Simulation summary

crystal	symmetry	method	result
Ag<sub>2</sub>HgSI<sub>2</sub>	Cmc2<sub>1</sub>	r2SCAN+D4	minimum splitting between the top two valence bands near the VBM 0.04 eV; lowest hole effective mass in any crystal direction 1.35 m0; highest hole effective mass in any crystal direction 2.34 m0; energy separation between the highest and second-highest valence bands at the VBM k-point 0.12 eV
Cs<sub>2</sub>CdVBr<sub>6</sub>	Fm-3m	r2SCAN+U+rVV10	minimum splitting between the top two valence bands near the VBM 0.03 eV; lowest hole effective mass in any crystal direction 4.41 m0; highest hole effective mass in any crystal direction 4.41 m0; energy separation between the highest and second-highest valence bands at the VBM k-point 0.14 eV
ordered W<sub>0.5</sub>Mo<sub>0.5</sub>Se<sub>2</sub>	P-6m2	r2SCAN+D4	minimum splitting between the top two valence bands near the VBM 0.19 eV; lowest hole effective mass in any crystal direction 0.76 m0; highest hole effective mass in any crystal direction 1.70 m0; energy separation between the highest and second-highest valence bands at the VBM k-point 0.73 eV; heavier-carrier mean m* 0.93 m0
GaSCl	Pnnm	r2SCAN+D4	minimum splitting between the top two valence bands near the VBM 0.00 eV; lowest hole effective mass in any crystal direction 1.08 m0; highest hole effective mass in any crystal direction 12.09 m0; energy separation between the highest and second-highest valence bands at the VBM k-point 0.01 eV; hole effective mass averaged in the layer plane 1.65 m0; absolute CBM offset between spin channels 0.00 eV
AgCuI<sub>2</sub>	I-42d	r2SCAN+D4	minimum splitting between the top two valence bands near the VBM 0.00 eV; lowest hole effective mass in any crystal direction 0.95 m0; highest hole effective mass in any crystal direction 0.98 m0; energy separation between the highest and second-highest valence bands at the VBM k-point 0.02 eV; heaviest directional mass among electrons and holes 0.98 m0; max(m*<sub>DOS</sub>,e, m*<sub>DOS</sub>,h) 1.85 m0
HgBr2	P-3m1	r2SCAN+D4	minimum splitting between the top two valence bands near the VBM 0.00 eV; lowest hole effective mass in any crystal direction 0.98 m0; highest hole effective mass in any crystal direction 2.79 m0; energy separation between the highest and second-highest valence bands at the VBM k-point 0.00 eV; average in-plane electron effective mass 0.29 m0
NbTe4I	P-1	r2SCAN+D4	minimum splitting between the top two valence bands near the VBM 0.10 eV; lowest hole effective mass in any crystal direction 0.63 m0; highest hole effective mass in any crystal direction 1.84 m0; energy separation between the highest and second-highest valence bands at the VBM k-point 0.39 eV; in-plane m*<sub>e</sub>,max/m*<sub>e</sub>,min 7.7; electron effective mass along the lightest in-plane direction 0.39 m0
LaCrO3	R-3c	r2SCAN+U+rVV10	minimum splitting between the top two valence bands near the VBM 0.04 eV; lowest hole effective mass in any crystal direction 3.68 m0; highest hole effective mass in any crystal direction 4.60 m0; energy separation between the highest and second-highest valence bands at the VBM k-point 0.12 eV
BiSI (bismuth thioiodide)	P3m1	r2SCAN+D4	minimum splitting between the top two valence bands near the VBM 0.34 eV; lowest hole effective mass in any crystal direction 0.89 m0; highest hole effective mass in any crystal direction 1.86 m0; energy separation between the highest and second-highest valence bands at the VBM k-point 0.50 eV
Y<sub>2</sub>CI<sub>2</sub>	R-3m	r2SCAN+D4	minimum splitting between the top two valence bands near the VBM 0.00 eV; lowest hole effective mass in any crystal direction 0.55 m0; highest hole effective mass in any crystal direction 5.42 m0; energy separation between the highest and second-highest valence bands at the VBM k-point 0.00 eV; average in-plane electron effective mass 0.38 m0
ScI<sub>3</sub> (scandium(III) iodide)	P6<sub>3</sub>/mmc	r2SCAN+D4	minimum splitting between the top two valence bands near the VBM 0.12 eV; lowest hole effective mass in any crystal direction 0.79 m0; highest hole effective mass in any crystal direction 5.38 m0; energy separation between the highest and second-highest valence bands at the VBM k-point 0.72 eV; electron DOS effective mass m*<sub>DOS</sub> (limited) 1.28 m0
LuHgSeBr	Cmcm	r2SCAN+D4	minimum splitting between the top two valence bands near the VBM 0.36 eV; lowest hole effective mass in any crystal direction 0.26 m0; energy separation between the highest and second-highest valence bands at the VBM k-point 1.12 eV; in-plane m*<sub>e</sub>,max/m*<sub>e</sub>,min 2.8; electron effective mass along the lightest in-plane direction 0.46 m0
HgIBr (mercuric bromoiodide)	Pmmn	r2SCAN+D4	minimum splitting between the top two valence bands near the VBM 0.20 eV; lowest hole effective mass in any crystal direction 0.42 m0; highest hole effective mass in any crystal direction 9.03 m0; energy separation between the highest and second-highest valence bands at the VBM k-point 0.28 eV; average in-plane electron effective mass 0.24 m0
CdIBr	Pmmn	r2SCAN+D4	minimum splitting between the top two valence bands near the VBM 0.00 eV; lowest hole effective mass in any crystal direction 0.49 m0; highest hole effective mass in any crystal direction 25.25 m0; energy separation between the highest and second-highest valence bands at the VBM k-point 0.34 eV; average in-plane electron effective mass 0.29 m0
Ga<sub>6</sub>P<sub>5</sub>SCl	Pmn2<sub>1</sub>	r2SCAN+D4	minimum splitting between the top two valence bands near the VBM 0.08 eV; lowest hole effective mass in any crystal direction 0.16 m0; energy separation between the highest and second-highest valence bands at the VBM k-point 0.10 eV; hole effective mass averaged in the layer plane 0.24 m0; absolute CBM offset between spin channels 0.00 eV; depth of the highest opposite-spin valence state below the valence band maximum 0.00 eV